- clean (100) surface of TiN, surface Ti atom (bonded to 5 N, and to Cl of the adsorbate; 0.1 Å below the adsorbate-free surface's top heavy atom; one of 2 alike) beside intact adsorbed AlMeCl2, adsorption density 0.86 nm⁻²: r²SCAN on r²SCAN+rVV10 geometries Q_Bader of Ti (ground state) 1.82 e, Bader charge of Ti with the core hole (hole charge included) 1.44 e